Calculated properties

alpha-quartz SiO2 (P3221), F on O's site next to interstitial H, charge +1, spin 1/2, about C1 symmetry
functional: HSE06
remark: this charge is never the stable one
net spin on all the F atoms: 0.00 electrons
net spin on all the H atoms: 0.76 electrons
net spin on all the O atoms: 0.23 electrons
net spin on all the Si atoms: 0.02 electrons

wurtzite GaN (No. 186), F_N-V_Ga complex, charge state +2, total spin 3/2, point group approx. Cs
functional: r2SCAN on HSE06 geometries
remark: a state with opposed spins is lower; the ground state is unsure
net spin on all the F atoms: 0.01 electrons
net spin on all the Ga atoms: -0.04 electrons
net spin on all the N atoms: 3.03 electrons